Relaxed structures from a DFT study of SiH3N(CH3)2 adsorbed on Si-terminated CoSi2(111) precovered with 1.8 PF3 per nm²

They can include metastable forms and reference structures, such as a clean host or a free molecule. Learned potentials proposed many of the starting structures, and made any amorphous part.

A slab (C2Co36F6H9NP2Si73), relaxed in rev-vdW-DF2 with the first 54 atoms held:
129
Lattice="11.3475 0 0 -5.6737 9.8272 0 0 0 27.5" pbc="T T F"
Si 0 2.184 6
Si 3.783 2.184 6
Si 7.565 2.184 6
Si -1.891 5.46 6
Si 1.891 5.46 6
Si 5.674 5.46 6
Si -3.782 8.735 6
Si 0 8.735 6
Si 3.783 8.735 6
Co 1.891 1.092 6.772
Co 5.674 1.092 6.772
Co 9.456 1.092 6.772
Co 0 4.368 6.772
Co 3.783 4.368 6.772
Co 7.565 4.368 6.772
Co -1.891 7.643 6.772
Co 1.891 7.643 6.772
Co 5.674 7.643 6.772
Si 0 0 7.544
Si 3.783 0 7.544
Si 7.565 0 7.544
Si -1.891 3.276 7.544
Si 1.891 3.276 7.544
Si 5.674 3.276 7.544
Si -3.783 6.552 7.544
Si 0 6.552 7.544
Si 3.783 6.552 7.544
Si 1.891 1.092 9.088
Si 5.674 1.092 9.088
Si 9.456 1.092 9.088
Si 0 4.368 9.088
Si 3.783 4.368 9.088
Si 7.565 4.368 9.088
Si -1.891 7.643 9.088
Si 1.891 7.643 9.088
Si 5.674 7.643 9.088
Co 0 0 9.861
Co 3.783 0 9.861
Co 7.565 0 9.861
Co -1.891 3.276 9.861
Co 1.891 3.276 9.861
Co 5.674 3.276 9.861
Co -3.783 6.552 9.861
Co 0 6.552 9.861
Co 3.783 6.552 9.861
Si 0 2.184 10.633
Si 3.783 2.184 10.633
Si 7.565 2.184 10.633
Si -1.891 5.46 10.633
Si 1.891 5.46 10.633
Si 5.674 5.46 10.633
Si -3.782 8.735 10.633
Si 0 8.735 10.633
Si 3.783 8.735 10.633
Si 3.78 0.002 12.198
Si -1.888 3.271 12.171
Si 1.905 3.275 12.172
Si 5.685 3.302 12.188
Si 0.029 6.533 12.19
Si 3.799 6.544 12.17
Si 7.548 6.527 12.187
Si -5.664 9.813 12.172
Si 1.924 9.81 12.191
Co 0.004 2.178 12.904
Co 7.572 2.183 12.919
Co -1.888 5.452 12.917
Co 0.018 8.725 12.92
Co 3.796 2.211 12.956
Co 1.931 5.442 12.965
Co 5.653 5.473 13.046
Co -3.797 8.708 12.957
Co 3.822 8.712 12.971
Si 1.892 1.09 13.666
Si 5.684 1.089 13.684
Si 9.457 1.093 13.682
Si 0.002 4.365 13.671
Si 7.577 4.359 13.715
Si -1.881 7.635 13.686
Si 1.906 7.637 13.704
Si 3.785 4.365 13.792
Si 5.68 7.643 13.795
Si -0.05 2.21 15.174
Si 7.584 2.18 15.217
Si -1.876 5.434 15.213
Si 0.011 8.734 15.221
Si 3.784 2.208 15.264
Si 1.902 5.439 15.267
Si -3.797 8.718 15.264
Si 3.811 8.745 15.274
Si 5.654 5.471 15.37
Co 1.886 1.09 15.944
Co 5.667 1.091 15.984
Co 9.446 1.111 15.994
Co -0.01 4.369 15.972
Co 7.575 4.356 16.025
Co -1.887 7.645 15.987
Co 1.911 7.641 16.012
Co 3.764 4.353 16.426
Co 5.701 7.66 16.444
Si 3.783 0 16.64
Si -0.008 0.138 16.606
Si 1.761 3.203 16.604
Si -0.006 6.563 16.634
Si 7.551 0.012 16.658
Si 5.761 3.212 16.672
Si -3.665 6.492 16.665
Si 3.711 6.605 16.716
Si -1.881 3.284 16.83
P 3.57 4.145 18.468
P 5.906 7.898 18.485
H 0.195 2.516 18.831
N -1.77 3.329 18.896
H -2.048 5.443 18.917
H 7.418 1.723 18.953
H -0.345 4.896 19.041
F 3.486 2.708 19.148
F -4.341 8.874 19.097
H 10.25 1.323 19.172
F 2.334 4.786 19.249
C -0.75 2.345 19.372
C -1.376 4.693 19.36
F 6.271 6.685 19.443
F 4.688 8.437 19.358
F 4.67 4.706 19.464
Si 7.961 2.916 19.65
H 7.117 4.126 19.588
H -0.58 2.477 20.451
H -1.434 4.748 20.46
H 8.305 2.59 21.066

A slab (C2Co36F6H9NP2Si73), relaxed in rev-vdW-DF2 with the first 54 atoms held:
129
Lattice="11.3475 0 0 -5.6737 9.8272 0 0 0 27.5" pbc="T T F"
Si 0 2.184 6
Si 3.783 2.184 6
Si 7.565 2.184 6
Si -1.891 5.46 6
Si 1.891 5.46 6
Si 5.674 5.46 6
Si -3.782 8.735 6
Si 0 8.735 6
Si 3.783 8.735 6
Co 1.891 1.092 6.772
Co 5.674 1.092 6.772
Co 9.456 1.092 6.772
Co 0 4.368 6.772
Co 3.783 4.368 6.772
Co 7.565 4.368 6.772
Co -1.891 7.643 6.772
Co 1.891 7.643 6.772
Co 5.674 7.643 6.772
Si 0 0 7.544
Si 3.783 0 7.544
Si 7.565 0 7.544
Si -1.891 3.276 7.544
Si 1.891 3.276 7.544
Si 5.674 3.276 7.544
Si -3.783 6.552 7.544
Si 0 6.552 7.544
Si 3.783 6.552 7.544
Si 1.891 1.092 9.088
Si 5.674 1.092 9.088
Si 9.456 1.092 9.088
Si 0 4.368 9.088
Si 3.783 4.368 9.088
Si 7.565 4.368 9.088
Si -1.891 7.643 9.088
Si 1.891 7.643 9.088
Si 5.674 7.643 9.088
Co 0 0 9.861
Co 3.783 0 9.861
Co 7.565 0 9.861
Co -1.891 3.276 9.861
Co 1.891 3.276 9.861
Co 5.674 3.276 9.861
Co -3.783 6.552 9.861
Co 0 6.552 9.861
Co 3.783 6.552 9.861
Si 0 2.184 10.633
Si 3.783 2.184 10.633
Si 7.565 2.184 10.633
Si -1.891 5.46 10.633
Si 1.891 5.46 10.633
Si 5.674 5.46 10.633
Si -3.782 8.735 10.633
Si 0 8.735 10.633
Si 3.783 8.735 10.633
Si 1.921 3.26 12.187
Si 5.688 3.292 12.186
Si 9.441 3.252 12.186
Si -3.77 6.539 12.171
Si 0.014 6.566 12.187
Si 3.804 6.551 12.174
Si -5.667 9.821 12.172
Si -1.898 9.81 12.186
Si 1.925 9.812 12.187
Co 0.005 2.175 12.915
Co -1.883 5.447 12.915
Co 1.914 5.459 12.912
Co 3.82 2.164 12.96
Co 7.545 2.159 12.973
Co 5.692 5.48 12.97
Co -3.8 8.711 12.954
Co 3.819 8.721 12.969
Co 0.012 8.761 12.962
Si 1.894 1.087 13.679
Si 9.462 1.094 13.713
Si 0.01 4.364 13.66
Si 3.795 4.366 13.695
Si 7.579 4.358 13.713
Si -1.885 7.634 13.68
Si 1.903 7.642 13.696
Si 5.679 1.089 13.787
Si 5.676 7.638 13.757
Si -0.014 2.222 15.21
Si -1.865 5.428 15.211
Si 1.886 5.458 15.196
Si -3.841 8.703 15.247
Si 3.808 2.174 15.267
Si 7.541 2.171 15.296
Si 5.689 5.506 15.271
Si 3.829 8.724 15.271
Si 0.003 8.763 15.271
Co 1.886 1.093 15.968
Co 9.453 1.122 16.023
Co 0.013 4.378 15.962
Co 3.794 4.371 15.998
Co 7.59 4.351 16.025
Co -1.896 7.641 15.968
Co 1.897 7.655 15.999
Co 5.65 1.084 16.401
Co 5.672 7.645 16.391
Si 0.002 0.121 16.646
Si 1.886 3.283 16.617
Si -3.681 6.497 16.647
Si -0.001 6.549 16.62
Si -2.011 9.761 16.615
Si 5.681 3.377 16.665
Si 3.68 6.496 16.677
Si 1.974 9.791 16.666
Si -1.824 3.313 16.854
P 5.689 7.655 18.446
P 5.479 1.012 18.451
N -1.659 3.391 18.996
H 8.848 1.427 19.076
H 7.591 3.791 19.107
F 4.24 1.665 19.201
H 1.036 3.388 19.236
H -2.718 5.224 19.234
F -4.469 8.344 19.249
F -0.216 9.45 19.224
H -0.74 1.488 19.277
H -0.108 5.601 19.263
F 5.704 6.294 19.274
F 4.516 8.342 19.276
F 6.582 1.681 19.396
C 9.666 1.993 19.532
C 8.527 4.171 19.529
Si -0.149 4.174 19.662
H 9.538 2.014 20.627
H 8.498 4.094 20.628
H -0.344 4.053 21.139

A slab (C2Co36F6H9NP2Si73), relaxed in rev-vdW-DF2 with the first 54 atoms held:
129
Lattice="11.3475 0 0 -5.6737 9.8272 0 0 0 27.5" pbc="T T F"
Si 0 2.184 6
Si 3.783 2.184 6
Si 7.565 2.184 6
Si -1.891 5.46 6
Si 1.891 5.46 6
Si 5.674 5.46 6
Si -3.782 8.735 6
Si 0 8.735 6
Si 3.783 8.735 6
Co 1.891 1.092 6.772
Co 5.674 1.092 6.772
Co 9.456 1.092 6.772
Co 0 4.368 6.772
Co 3.783 4.368 6.772
Co 7.565 4.368 6.772
Co -1.891 7.643 6.772
Co 1.891 7.643 6.772
Co 5.674 7.643 6.772
Si 0 0 7.544
Si 3.783 0 7.544
Si 7.565 0 7.544
Si -1.891 3.276 7.544
Si 1.891 3.276 7.544
Si 5.674 3.276 7.544
Si -3.783 6.552 7.544
Si 0 6.552 7.544
Si 3.783 6.552 7.544
Si 1.891 1.092 9.088
Si 5.674 1.092 9.088
Si 9.456 1.092 9.088
Si 0 4.368 9.088
Si 3.783 4.368 9.088
Si 7.565 4.368 9.088
Si -1.891 7.643 9.088
Si 1.891 7.643 9.088
Si 5.674 7.643 9.088
Co 0 0 9.861
Co 3.783 0 9.861
Co 7.565 0 9.861
Co -1.891 3.276 9.861
Co 1.891 3.276 9.861
Co 5.674 3.276 9.861
Co -3.783 6.552 9.861
Co 0 6.552 9.861
Co 3.783 6.552 9.861
Si 0 2.184 10.633
Si 3.783 2.184 10.633
Si 7.565 2.184 10.633
Si -1.891 5.46 10.633
Si 1.891 5.46 10.633
Si 5.674 5.46 10.633
Si -3.782 8.735 10.633
Si 0 8.735 10.633
Si 3.783 8.735 10.633
Si -1.863 3.258 12.187
Si 1.902 3.289 12.185
Si 5.669 3.256 12.187
Si 0.008 6.549 12.172
Si 3.802 6.548 12.171
Si -3.768 6.577 12.186
Si -1.862 9.805 12.187
Si 1.901 9.81 12.175
Si 5.668 9.807 12.187
Co 7.577 2.166 12.915
Co -1.882 5.46 12.916
Co 1.905 5.489 12.95
Co 5.692 5.458 12.915
Co 0.036 2.16 12.961
Co 3.767 2.16 12.96
Co 0.028 8.71 12.97
Co 3.772 8.711 12.969
Co -3.771 8.765 12.976
Si 5.681 1.082 13.696
Si 9.463 1.083 13.696
Si 0.006 4.369 13.674
Si 3.794 4.367 13.673
Si 7.573 4.361 13.665
Si -1.891 7.637 13.72
Si 5.687 7.637 13.71
Si 1.897 1.09 13.787
Si 1.896 7.646 13.756
Si 7.567 2.192 15.2
Si -1.93 5.45 15.212
Si 1.891 5.53 15.242
Si 5.716 5.454 15.211
Si 0.018 2.168 15.27
Si 3.761 2.167 15.268
Si 0.028 8.696 15.271
Si 3.745 8.702 15.271
Si -3.786 8.762 15.301
Co 5.665 1.075 15.997
Co 9.458 1.081 16
Co -0.002 4.374 15.959
Co 3.782 4.374 15.957
Co 7.566 4.355 15.97
Co -1.926 7.626 16.037
Co 5.69 7.636 16.018
Co 1.892 1.12 16.408
Co 1.887 7.642 16.393
Si 5.671 3.271 16.609
Si 9.453 3.279 16.638
Si 1.889 3.417 16.603
Si -0.103 6.491 16.643
Si 3.88 6.488 16.646
Si 7.561 0.114 16.675
Si -1.82 9.771 16.668
Si 5.595 9.777 16.665
Si 7.542 6.488 16.863
P 1.914 7.625 18.447
P 1.901 1.35 18.455
H 6.221 4.536 19.017
N 7.443 6.276 19.002
H 7.969 4.201 19.053
H 6.374 8.121 19.132
F 0.709 2.082 19.208
F 3.09 2.107 19.189
H -1.294 5.797 19.218
H 5.373 6.662 19.246
F 1.912 6.252 19.252
F 0.743 8.301 19.291
F 3.108 8.291 19.264
F 1.926 0.085 19.429
C 7.185 4.868 19.429
H -2.001 8.172 19.417
C 6.33 7.112 19.544
Si -2.299 6.764 19.73
H 7.139 4.819 20.53
H 6.386 7.151 20.645
H -2.509 6.572 21.198

A slab (C2Co36F6H9NP2Si73), relaxed in rev-vdW-DF2 with the first 54 atoms held:
129
Lattice="11.3475 0 0 -5.6737 9.8272 0 0 0 27.5" pbc="T T F"
Si 0 2.184 6
Si 3.783 2.184 6
Si 7.565 2.184 6
Si -1.891 5.46 6
Si 1.891 5.46 6
Si 5.674 5.46 6
Si -3.782 8.735 6
Si 0 8.735 6
Si 3.783 8.735 6
Co 1.891 1.092 6.772
Co 5.674 1.092 6.772
Co 9.456 1.092 6.772
Co 0 4.368 6.772
Co 3.783 4.368 6.772
Co 7.565 4.368 6.772
Co -1.891 7.643 6.772
Co 1.891 7.643 6.772
Co 5.674 7.643 6.772
Si 0 0 7.544
Si 3.783 0 7.544
Si 7.565 0 7.544
Si -1.891 3.276 7.544
Si 1.891 3.276 7.544
Si 5.674 3.276 7.544
Si -3.783 6.552 7.544
Si 0 6.552 7.544
Si 3.783 6.552 7.544
Si 1.891 1.092 9.088
Si 5.674 1.092 9.088
Si 9.456 1.092 9.088
Si 0 4.368 9.088
Si 3.783 4.368 9.088
Si 7.565 4.368 9.088
Si -1.891 7.643 9.088
Si 1.891 7.643 9.088
Si 5.674 7.643 9.088
Co 0 0 9.861
Co 3.783 0 9.861
Co 7.565 0 9.861
Co -1.891 3.276 9.861
Co 1.891 3.276 9.861
Co 5.674 3.276 9.861
Co -3.783 6.552 9.861
Co 0 6.552 9.861
Co 3.783 6.552 9.861
Si 0 2.184 10.633
Si 3.783 2.184 10.633
Si 7.565 2.184 10.633
Si -1.891 5.46 10.633
Si 1.891 5.46 10.633
Si 5.674 5.46 10.633
Si -3.782 8.735 10.633
Si 0 8.735 10.633
Si 3.783 8.735 10.633
Si -1.858 3.259 12.187
Si 1.903 3.292 12.186
Si 5.665 3.256 12.185
Si 0.014 6.547 12.172
Si 3.796 6.544 12.172
Si -3.768 6.57 12.187
Si -1.86 9.809 12.187
Si 1.902 9.819 12.173
Si 5.668 9.81 12.188
Co 7.578 2.175 12.915
Co -1.874 5.456 12.915
Co 5.685 5.454 12.915
Co 0.039 2.163 12.965
Co 3.764 2.161 12.963
Co 1.903 5.486 12.963
Co 0.036 8.713 12.962
Co 3.768 8.713 12.964
Co -3.771 8.761 12.967
Si 5.682 1.088 13.689
Si 9.463 1.086 13.694
Si 0.009 4.366 13.696
Si 3.792 4.365 13.69
Si 7.573 4.364 13.666
Si -1.881 7.64 13.7
Si 5.681 7.639 13.696
Si 1.897 1.088 13.787
Si 1.897 7.642 13.761
Si 7.567 2.21 15.204
Si -1.91 5.451 15.201
Si 5.697 5.451 15.206
Si 0.024 2.172 15.277
Si 3.759 2.174 15.279
Si 1.891 5.522 15.265
Si 0.052 8.706 15.264
Si 3.731 8.708 15.266
Si -3.783 8.76 15.282
Co 5.673 1.095 15.982
Co 9.457 1.092 15.993
Co 0.001 4.37 15.995
Co 3.782 4.372 15.984
Co 7.565 4.372 15.972
Co -1.891 7.646 16.001
Co 5.67 7.648 15.995
Co 1.891 1.095 16.401
Co 1.89 7.648 16.402
Si 9.441 3.285 16.648
Si 1.894 3.39 16.649
Si -1.798 9.781 16.649
Si 7.56 0.124 16.667
Si 5.679 3.283 16.676
Si -0.103 6.495 16.676
Si 3.882 6.493 16.672
Si 7.56 6.539 16.663
Si 5.579 9.776 16.656
P 1.894 1.106 18.463
P 1.888 7.659 18.462
H 5.757 3.285 18.562
H -1.95 4.791 19.203
F 0.714 1.791 19.276
F 3.082 1.801 19.26
F 1.893 6.299 19.28
F 0.705 8.345 19.271
F 3.07 8.352 19.268
F -3.769 9.573 19.279
H 9.216 2.228 19.446
Si 6.205 3.712 20.006
H -3.207 5.781 19.996
C -2.602 4.869 20.095
N 7.893 3.696 20.242
H 5.684 5.097 20.157
C 8.629 2.444 20.36
H 7.941 1.602 20.527
H 5.552 2.685 20.866
H -1.95 4.975 20.981
H 9.333 2.492 21.209

A slab (C2Co36F6H9NP2Si73), relaxed in rev-vdW-DF2 with the first 54 atoms held:
129
Lattice="11.3475 0 0 -5.6737 9.8272 0 0 0 27.5" pbc="T T F"
Si 0 2.184 6
Si 3.783 2.184 6
Si 7.565 2.184 6
Si -1.891 5.46 6
Si 1.891 5.46 6
Si 5.674 5.46 6
Si -3.782 8.735 6
Si 0 8.735 6
Si 3.783 8.735 6
Co 1.891 1.092 6.772
Co 5.674 1.092 6.772
Co 9.456 1.092 6.772
Co 0 4.368 6.772
Co 3.783 4.368 6.772
Co 7.565 4.368 6.772
Co -1.891 7.643 6.772
Co 1.891 7.643 6.772
Co 5.674 7.643 6.772
Si 0 0 7.544
Si 3.783 0 7.544
Si 7.565 0 7.544
Si -1.891 3.276 7.544
Si 1.891 3.276 7.544
Si 5.674 3.276 7.544
Si -3.783 6.552 7.544
Si 0 6.552 7.544
Si 3.783 6.552 7.544
Si 1.891 1.092 9.088
Si 5.674 1.092 9.088
Si 9.456 1.092 9.088
Si 0 4.368 9.088
Si 3.783 4.368 9.088
Si 7.565 4.368 9.088
Si -1.891 7.643 9.088
Si 1.891 7.643 9.088
Si 5.674 7.643 9.088
Co 0 0 9.861
Co 3.783 0 9.861
Co 7.565 0 9.861
Co -1.891 3.276 9.861
Co 1.891 3.276 9.861
Co 5.674 3.276 9.861
Co -3.783 6.552 9.861
Co 0 6.552 9.861
Co 3.783 6.552 9.861
Si 0 2.184 10.633
Si 3.783 2.184 10.633
Si 7.565 2.184 10.633
Si -1.891 5.46 10.633
Si 1.891 5.46 10.633
Si 5.674 5.46 10.633
Si -3.782 8.735 10.633
Si 0 8.735 10.633
Si 3.783 8.735 10.633
Si 7.582 0.017 12.184
Si -1.878 3.257 12.171
Si 1.908 3.29 12.187
Si 5.697 3.279 12.175
Si -3.779 6.548 12.17
Si -0.004 6.535 12.183
Si 3.817 6.538 12.185
Si -1.858 9.813 12.187
Si 5.654 9.799 12.187
Co 0.01 2.165 12.915
Co 3.81 2.186 12.914
Co -1.912 5.432 12.942
Co -3.78 8.729 12.914
Co 7.583 2.204 12.972
Co 1.907 5.485 12.965
Co 5.709 5.452 12.973
Co 0.043 8.716 12.964
Co 3.759 8.708 12.986
Si 1.906 1.091 13.658
Si 5.688 1.091 13.699
Si 9.47 1.081 13.715
Si 0.005 4.356 13.66
Si 3.797 4.369 13.7
Si -1.89 7.638 13.657
Si 5.678 7.65 13.727
Si 7.562 4.362 13.756
Si 1.897 7.637 13.787
Si 0.031 2.148 15.212
Si 3.792 2.189 15.199
Si -1.96 5.425 15.23
Si -3.794 8.779 15.208
Si 7.579 2.227 15.275
Si 1.903 5.49 15.277
Si 5.721 5.465 15.276
Si 0.041 8.729 15.275
Si 3.744 8.719 15.319
Co -0.006 4.363 15.935
Co -1.896 7.644 15.931
Co 1.92 1.107 15.959
Co 5.697 1.096 16.006
Co 9.473 1.081 16.025
Co 3.8 4.389 16.005
Co 5.673 7.693 16.045
Co 7.563 4.38 16.389
Co 1.861 7.618 16.467
Si 3.79 0.005 16.605
Si -1.794 3.23 16.625
Si 1.9 3.281 16.609
Si -0.133 6.481 16.565
Si -3.778 6.682 16.645
Si 7.578 0.088 16.708
Si 5.58 3.224 16.68
Si 3.871 6.524 16.701
Si 0.067 0.072 16.839
P 7.596 4.399 18.445
P 1.539 7.384 18.498
H 0.652 2.398 18.821
N 0.235 0.305 18.891
H -3.384 8.385 18.886
H -1.071 1.968 19.069
F 1.358 5.932 19.127
H 3.895 9.579 19.074
F -2.553 5.092 19.232
F 0.288 8.073 19.2
H 5.045 8.214 19.205
C -0.035 1.706 19.327
F 7.622 3.041 19.276
F 6.431 5.086 19.282
H 2.808 0.957 19.398
C 4.86 9.259 19.484
F 2.579 7.851 19.61
Si -3.801 9.644 19.55
H 0.094 1.79 20.419
H 4.84 9.36 20.58
H -4.078 9.412 21

A slab (C2Co36F6H9NP2Si73), relaxed in rev-vdW-DF2 with the first 54 atoms held:
129
Lattice="11.3475 0 0 -5.6737 9.8272 0 0 0 27.5" pbc="T T F"
Si 0 2.184 6
Si 3.783 2.184 6
Si 7.565 2.184 6
Si -1.891 5.46 6
Si 1.891 5.46 6
Si 5.674 5.46 6
Si -3.782 8.735 6
Si 0 8.735 6
Si 3.783 8.735 6
Co 1.891 1.092 6.772
Co 5.674 1.092 6.772
Co 9.456 1.092 6.772
Co 0 4.368 6.772
Co 3.783 4.368 6.772
Co 7.565 4.368 6.772
Co -1.891 7.643 6.772
Co 1.891 7.643 6.772
Co 5.674 7.643 6.772
Si 0 0 7.544
Si 3.783 0 7.544
Si 7.565 0 7.544
Si -1.891 3.276 7.544
Si 1.891 3.276 7.544
Si 5.674 3.276 7.544
Si -3.783 6.552 7.544
Si 0 6.552 7.544
Si 3.783 6.552 7.544
Si 1.891 1.092 9.088
Si 5.674 1.092 9.088
Si 9.456 1.092 9.088
Si 0 4.368 9.088
Si 3.783 4.368 9.088
Si 7.565 4.368 9.088
Si -1.891 7.643 9.088
Si 1.891 7.643 9.088
Si 5.674 7.643 9.088
Co 0 0 9.861
Co 3.783 0 9.861
Co 7.565 0 9.861
Co -1.891 3.276 9.861
Co 1.891 3.276 9.861
Co 5.674 3.276 9.861
Co -3.783 6.552 9.861
Co 0 6.552 9.861
Co 3.783 6.552 9.861
Si 0 2.184 10.633
Si 3.783 2.184 10.633
Si 7.565 2.184 10.633
Si -1.891 5.46 10.633
Si 1.891 5.46 10.633
Si 5.674 5.46 10.633
Si -3.782 8.735 10.633
Si 0 8.735 10.633
Si 3.783 8.735 10.633
Si 7.582 -0.001 12.172
Si -1.85 3.253 12.188
Si 1.895 3.294 12.184
Si 5.664 3.262 12.186
Si 0.009 6.537 12.172
Si 3.781 6.549 12.175
Si -3.776 6.568 12.186
Si -1.864 9.812 12.183
Si 5.659 9.815 12.184
Co 7.586 2.181 12.914
Co -1.878 5.444 12.913
Co 5.671 5.461 12.915
Co 0.042 8.713 12.941
Co 0.042 2.161 12.984
Co 3.761 2.167 12.964
Co 1.889 5.478 12.974
Co 3.765 8.722 12.972
Co -3.779 8.765 12.963
Si 5.686 1.089 13.659
Si 9.463 1.096 13.715
Si -0.004 4.358 13.726
Si 3.779 4.369 13.698
Si 7.566 4.368 13.657
Si -1.883 7.635 13.656
Si 5.673 7.645 13.699
Si 1.897 1.091 13.787
Si 1.901 7.636 13.757
Si 7.577 2.232 15.211
Si -1.928 5.429 15.207
Si 5.661 5.468 15.2
Si 0.062 8.696 15.229
Si 0.034 2.16 15.315
Si 3.746 2.183 15.277
Si 1.858 5.501 15.278
Si 3.733 8.729 15.276
Si -3.802 8.775 15.277
Co 5.675 1.095 15.935
Co -1.894 7.644 15.929
Co 9.452 1.119 16.023
Co -0.048 4.346 16.045
Co 3.748 4.378 16.002
Co 7.532 4.391 15.961
Co 5.652 7.667 16.004
Co 1.876 7.643 16.391
Co 1.922 1.085 16.466
Si 7.55 0.116 16.624
Si 5.657 3.289 16.61
Si -0.123 6.495 16.646
Si 7.551 6.564 16.603
Si -1.772 9.755 16.564
Si 1.865 3.375 16.7
Si 3.867 6.504 16.682
Si 5.584 9.802 16.708
Si 9.353 3.306 16.84
P 1.84 7.665 18.446
P 2.283 0.93 18.497
H 7.04 2.66 18.821
N 9.064 3.337 18.892
H -1.789 5.99 18.892
H 8.27 1.378 19.067
F 3.631 1.499 19.126
H -0.804 1.863 19.075
H -0.19 3.539 19.209
F 0.641 8.356 19.233
F -3.361 9.329 19.199
C 7.982 2.406 19.327
F 1.829 6.312 19.283
F 3.003 8.367 19.277
H 7.218 5.244 19.397
C -1.006 2.859 19.487
F 1.358 1.598 19.608
Si -2.675 5 19.553
H 7.845 2.475 20.419
H -1.085 2.791 20.582
H -2.339 4.872 21.003

A slab (Co36F6P2Si72), relaxed in rev-vdW-DF2 with the first 54 atoms held:
116
Lattice="11.3475 0 0 -5.6737 9.8272 0 0 0 27.5" pbc="T T F"
Si 0 2.184 6
Si 3.783 2.184 6
Si 7.565 2.184 6
Si -1.891 5.46 6
Si 1.891 5.46 6
Si 5.674 5.46 6
Si -3.782 8.735 6
Si 0 8.735 6
Si 3.783 8.735 6
Co 1.891 1.092 6.772
Co 5.674 1.092 6.772
Co 9.456 1.092 6.772
Co 0 4.368 6.772
Co 3.783 4.368 6.772
Co 7.565 4.368 6.772
Co -1.891 7.643 6.772
Co 1.891 7.643 6.772
Co 5.674 7.643 6.772
Si 0 0 7.544
Si 3.783 0 7.544
Si 7.565 0 7.544
Si -1.891 3.276 7.544
Si 1.891 3.276 7.544
Si 5.674 3.276 7.544
Si -3.783 6.552 7.544
Si 0 6.552 7.544
Si 3.783 6.552 7.544
Si 1.891 1.092 9.088
Si 5.674 1.092 9.088
Si 9.456 1.092 9.088
Si 0 4.368 9.088
Si 3.783 4.368 9.088
Si 7.565 4.368 9.088
Si -1.891 7.643 9.088
Si 1.891 7.643 9.088
Si 5.674 7.643 9.088
Co 0 0 9.861
Co 3.783 0 9.861
Co 7.565 0 9.861
Co -1.891 3.276 9.861
Co 1.891 3.276 9.861
Co 5.674 3.276 9.861
Co -3.783 6.552 9.861
Co 0 6.552 9.861
Co 3.783 6.552 9.861
Si 0 2.184 10.633
Si 3.783 2.184 10.633
Si 7.565 2.184 10.633
Si -1.891 5.46 10.633
Si 1.891 5.46 10.633
Si 5.674 5.46 10.633
Si -3.782 8.735 10.633
Si 0 8.735 10.633
Si 3.783 8.735 10.633
Si 1.924 3.257 12.188
Si 5.685 3.29 12.186
Si 9.448 3.255 12.187
Si -3.768 6.543 12.174
Si 3.795 6.545 12.174
Si 0.014 6.569 12.187
Si -5.662 9.82 12.174
Si -1.898 9.81 12.186
Si 1.922 9.809 12.186
Co 0.013 2.177 12.916
Co -1.878 5.452 12.916
Co 1.904 5.453 12.917
Co 3.821 2.162 12.962
Co 7.548 2.161 12.963
Co 5.686 5.484 12.963
Co -3.797 8.713 12.963
Co 3.819 8.715 12.961
Co 0.012 8.762 12.962
Si 1.898 1.086 13.694
Si 9.465 1.087 13.695
Si 0.008 4.363 13.681
Si 3.791 4.365 13.694
Si 7.574 4.364 13.694
Si -1.884 7.638 13.694
Si 1.901 7.639 13.695
Si 5.68 1.088 13.789
Si 5.679 7.64 13.762
Si 0 2.211 15.205
Si -1.868 5.446 15.205
Si 1.868 5.446 15.206
Si 3.802 2.173 15.274
Si 7.545 2.174 15.276
Si 5.673 5.519 15.265
Si -3.835 8.707 15.265
Si 3.833 8.706 15.263
Si -0.001 8.758 15.275
Co 1.89 1.093 15.991
Co 9.454 1.093 15.992
Co -0.002 4.369 15.999
Co 3.781 4.368 15.991
Co 7.562 4.37 15.99
Co -1.894 7.645 15.99
Co 1.89 7.645 15.993
Co 5.672 1.093 16.394
Co 5.671 7.645 16.392
Si 5.672 3.384 16.645
Si -1.986 9.775 16.645
Si 1.978 9.777 16.647
Si -0.003 0.12 16.668
Si -1.887 3.283 16.672
Si 1.88 3.283 16.674
Si -3.685 6.495 16.668
Si -0.004 6.544 16.672
Si 3.678 6.494 16.668
P 5.662 1.095 18.464
P 5.669 7.647 18.46
F 4.476 1.78 19.254
F 6.846 1.778 19.26
F 5.669 6.28 19.257
F -4.494 8.33 19.256
F 4.486 8.332 19.258
F -0.015 9.554 19.256
